Computed values

a fit to the RPA's screening (on r²SCAN's bands) run on yttrium gallium nitride (YGa3N4) (No. 8) finished: range-separation parameter μ = 1.38 Å⁻¹
a fit to the RPA's screening (on r²SCAN's bands) run on InSbSe3 (No. 36) finished: range-separation parameter μ = 1.20 Å⁻¹
a fit to the RPA's screening (on r²SCAN's bands) run on bismuth scandium sulfide (BiSc3S6) (No. 11) finished: range-separation parameter μ = 1.30 Å⁻¹
a fit to the RPA's screening (on r²SCAN's bands) run on HgCdSeS (No. 160) finished: range-separation parameter μ = 1.18 Å⁻¹
a fit to the RPA's screening (on r²SCAN's bands) run on cesium silver niobium selenide (Cs2AgNbSe4) (No. 70) finished: range-separation parameter μ = 1.17 Å⁻¹
a fit to the RPA's screening (on r²SCAN's bands) run on zirconium titanium oxide (Zr2TiO6) (No. 136) finished: range-separation parameter μ = 1.41 Å⁻¹
a fit to the RPA's screening (on r²SCAN's bands) run on rubidium silver vanadium selenide (Rb2AgVSe4) (No. 70) finished: range-separation parameter μ = 1.18 Å⁻¹
a fit to the RPA's screening (on r²SCAN's bands) run on magnesium zinc selenide (MgZn2Se3) (No. 9) finished: range-separation parameter μ = 1.19 Å⁻¹
a fit to the RPA's screening (on r²SCAN's bands) run on Cu2ZnSiTe4 (I-4) finished: range-separation parameter μ = 1.19 Å⁻¹
a fit to the RPA's screening (on r²SCAN's bands) run on uzonite (As4S5) finished: range-separation parameter μ = 1.22 Å⁻¹
a fit to the RPA's screening (on r²SCAN's bands) run on Ag2HgGeTe2S2 (P1) finished: range-separation parameter μ = 1.19 Å⁻¹
a fit to the RPA's screening (on r²SCAN's bands) run on barium zinc oxide (BaZn2O3) (No. 71) finished: range-separation parameter μ = 1.43 Å⁻¹
a fit to the RPA's screening (on r²SCAN's bands) run on stannite Cu2ZnGeS4 finished: range-separation parameter μ = 1.28 Å⁻¹
a fit to the RPA's screening (on r²SCAN's bands) run on tetragonal SrMoO4 finished: range-separation parameter μ = 1.39 Å⁻¹
a fit to the RPA's screening (on r²SCAN's bands) run on zinc beryllium selenide (ZnBeSe2) (No. 122) finished: range-separation parameter μ = 1.24 Å⁻¹
a fit to the RPA's screening (on r²SCAN's bands) run on MgSiAsP (No. 24) finished: range-separation parameter μ = 1.18 Å⁻¹
a fit to the RPA's screening (on r²SCAN's bands) run on sillenite Bi12SiO20 finished: range-separation parameter μ = 1.30 Å⁻¹
a fit to the RPA's screening (on r²SCAN's bands) run on MgZnTeSe (No. 156) finished: range-separation parameter μ = 1.14 Å⁻¹
a fit to the RPA's screening (on r²SCAN's bands) run on TlAgSe (Pnma) finished: range-separation parameter μ = 1.24 Å⁻¹
a fit to the RPA's screening (on r²SCAN's bands) run on lanthanum neodymium hafnium oxide (La3NdHf4O14) (No. 166) finished: range-separation parameter μ = 1.42 Å⁻¹
a fit to the RPA's screening (on r²SCAN's bands) run on cadmium zinc telluride (CdZn3Te4) (No. 215) finished: range-separation parameter μ = 1.16 Å⁻¹
a fit to the RPA's screening (on r²SCAN's bands) run on Y2ZnS4 (Pnma) finished: range-separation parameter μ = 1.25 Å⁻¹
a fit to the RPA's screening (on r²SCAN's bands) run on lead uranium oxide (Pb2UO5) (No. 15) finished: range-separation parameter μ = 1.32 Å⁻¹
a fit to the RPA's screening (on r²SCAN's bands) run on CdAl4As4S (No. 8) finished: range-separation parameter μ = 1.18 Å⁻¹
a fit to the RPA's screening (on r²SCAN's bands) run on triclinic Mg2V2O7 finished: range-separation parameter μ = 1.38 Å⁻¹
a fit to the RPA's screening (on r²SCAN's bands) run on chalcopyrite AgGaS2 (No. 122) finished: range-separation parameter μ = 1.27 Å⁻¹
a fit to the RPA's screening (on r²SCAN's bands) run on silver gold oxide (AgAuO2) (No. 14) finished: range-separation parameter μ = 1.37 Å⁻¹
a fit to the RPA's screening (on r²SCAN's bands) run on Ti2ON2 (No. 1) finished: range-separation parameter μ = 1.46 Å⁻¹
a fit to the RPA's screening (on r²SCAN's bands) run on BeSnP2 (I-42d) finished: range-separation parameter μ = 1.24 Å⁻¹
a fit to the RPA's screening (on r²SCAN's bands) run on Bi2In4Se9 (P21/m) finished: range-separation parameter μ = 1.19 Å⁻¹
a fit to the RPA's screening (on r²SCAN's bands) run on perovskite SrSnO3 (No. 62) finished: range-separation parameter μ = 1.43 Å⁻¹
a fit to the RPA's screening (on r²SCAN's bands) run on K6CdO4 (P63mc) finished: range-separation parameter μ = 1.31 Å⁻¹